DFT results

[r2SCAN with a full core hole] a-In–Ga–Zn–O with cation ratio In:Ga:Zn = 1:2:1, mean spectrum of 8 random O atoms, defect-free, quenched sample 1, 1 eV broadening, energy scale calibrated to ZnO's measured peak (remark: not checked against measurements; a learned potential made the glass): peak cross-section of the O K-edge absorption (the only peak) = 0.96 Mb
[transition-state theory on r2SCAN+rVV10 (no better than guessing on published processes)] clean Mo(110) vs. methylated amorphous SiO2 as a proxy for SiOCH, with Si-CH3 and OH densities of 2.8 and 1.4 nm⁻², initial uptake of MoCl5 after the inhibitor 3-hexyne (100 Pa; a full layer wherever it stays), precursor at 10 Pa (remark: this method missed its lab check on sticking probabilities; first steps on ideal surfaces, not a film's selectivity; one patch of a glass that a learned potential made; the limits are for a further step that takes 1 s or no time; the slab may have a lower form; this approach missed its lab check on selectivity; uptake on Mo(110) is rough): lower limit of log10 of the uptake rate on Mo(110) over that on SiOCH (400 °C) = 1.3, lower limit of log10 of the uptake rate on Mo(110) over that on SiOCH (550 °C) = -1.4, upper limit of log10 of the uptake rate on Mo(110) over that on SiOCH (400 °C) = 3.7, upper limit of log10 of the uptake rate on Mo(110) over that on SiOCH (550 °C) = 3.8